{"formula": "GaHf3SiZr", "sg": "C2", "xc": "DFT (r2SCAN)", "incompressibility [GPa]": 131}
{"formula": "GdKO3Pd", "sg": "C2/m", "case": "(100) face, 6.3 Å film", "xc": "DFT (r2SCAN)", "VBM depth below vacuum [eV]": 3.35}
{"formula": "Zn12Si5GeO24", "sg": "P1", "xc": "DFT (r2SCAN)", "theoretical density [g cm⁻³]": 4.353, "avg. NN distance rNN [angstrom]": 1.735, "a-axis length [angstrom]": 8.656, "lattice parameter b [angstrom]": 8.656, "lattice parameter c [angstrom]": 8.656, "average distance from Si to its 4 nearest neighbors [angstrom]": 1.635}
{"formula": "BaOsF6", "sg": "R-3", "xc": "hybrid DFT (HSE06)", "net spin moment [μB per atom]": 0.25}